crystal, system, functional, remark, result
hydrogen–sodium neutral-atom pair in isolation, "lowest state found, E_int/V_nn, with V_nn the nuclear repulsion energy", scalar-relativistic r2SCAN, not checked against measurements, φ(r = 0.05 Å) 0.738; φ(r = 0.07 Å) 0.667; φ(r = 0.1 Å) 0.580; φ(r = 0.125 Å) 0.518; φ(r = 0.15 Å) 0.462; φ(r = 0.2 Å) 0.365
antimony–mercury neutral-atom pair in isolation, "lowest state found, E_int/V_nn, with V_nn the nuclear repulsion energy", scalar-relativistic r2SCAN, not checked against measurements, φ(r = 2.6 Å) 4.68e-06; φ(r = 2.8 Å) -5.04e-06; φ(r = 3 Å) -8.05e-06
potassium–strontium neutral-atom pair in isolation, "lowest state found, E_int/V_nn, with V_nn the nuclear repulsion energy", scalar-relativistic r2SCAN, not checked against measurements, φ(r = 2 Å) 0.00119; φ(r = 2.2 Å) 0.000789; φ(r = 2.4 Å) 0.000551; φ(r = 2.6 Å) 0.000401; φ(r = 2.8 Å) 0.000295; φ(r = 3 Å) 0.000219
bromine–iridium neutral-atom pair in isolation, "lowest state found, E_int/V_nn, with V_nn the nuclear repulsion energy", scalar-relativistic r2SCAN, "not checked against measurements; lacks spin-orbit coupling, which matters here", φ(r = 1.8 Å) 3.48e-05; φ(r = 2 Å) -0.000118; φ(r = 2.2 Å) -0.000185